DFT results

We ran r²SCAN on Ba3YMg4 [P4/mmm] and found that its hydrostatic bulk modulus is 20.9 GPa.
We ran r²SCAN on La2C2Se [C2/c] and found that its daylight through a 10 nm film is 64 %, its width of hyperbolic range is 0.93 eV and its mean interband ε2 from 800 to 2500 nm is 16.
We ran r2SCAN shifted to the HSE06 gap on triclinic Na2Ni2S4Zr [P-1, triclinic] and found that its theoretical onset above band gap is 0.17 eV, its onset of direct absorption at 10 per μm is 0.93 eV, its direct absorption at 589 nm is 11 per μm and its efficiency of an ideal solar cell 0.5 μm thick by direct absorption is 20.6 %.
We ran r²SCAN on Nb2RuPd [P4/mmm] and found that its nearest neighbours (Nb–Pd) is 2.80 Å and its nearest neighbours (Nb–Ru) is 2.80 Å.
When monoclinic Ni2NpS4Tl2 [C2/m, monoclinic] is calculated with r²SCAN, the nearest neighbours (Ni–S) is 2.30 Å, the nearest neighbours (Np–S) is 2.69 Å and the nearest neighbours (Tl–S) is 3.17 Å.
We ran r²SCAN on hexagonal CuIn2Sc6 [P-62m, hexagonal] and found that its plasma frequency is 3.10 eV, its rms Fermi velocity is 3.74 ×10⁵ m/s, its resistivity times mean free path is 20.9 ×10⁻¹⁶ Ω m², its lowest plasma frequency is 1.40 eV, its highest plasma frequency is 4.98 eV and its resistivity times mean free path along best axis is 8.49 ×10⁻¹⁶ Ω m².
We ran r2SCAN+rVV10 on monoclinic Ba5ScSe6 [C2/m, monoclinic] and found that its nearest neighbours (Sc–Se) is 2.87 Å and its nearest neighbours (Ba–Se) is 3.20 Å.
When trigonal Br6CaMgSr [P-31c, trigonal] is calculated with r2SCAN+rVV10, the electron effective mass is 0.35 m_e.
When orthorhombic Ba4Mn2O10Pt [Cmce, orthorhombic] is calculated with r2SCAN+U, the bulk over shear modulus is 2.06, the longitudinal sound speed is 5.04 km/s, the transverse sound speed is 2.74 km/s, the mean sound speed is 3.06 km/s, the Debye temperature is 373 K and the minimum lattice thermal conductivity is 0.99 W/(m K).
We ran r2SCAN+rVV10 on monoclinic C9H11ClN6O2 [P21, monoclinic] and found that its distance to the next valence band is 0.00 eV.
We ran r²SCAN on CaZn2Al4 [Cmmm] and found that its plasma frequency is 6.19 eV, its rms Fermi velocity is 9.34 ×10⁵ m/s, its resistivity times mean free path is 13.0 ×10⁻¹⁶ Ω m², its lowest plasma frequency is 4.51 eV, its highest plasma frequency is 6.89 eV and its resistivity times mean free path along best axis is 10.2 ×10⁻¹⁶ Ω m².
We ran r²SCAN on tetragonal InIr4Ti3 [P4/mmm, tetragonal] and found that its states at Fermi level with spin-orbit coupling is 0.46 per eV per atom.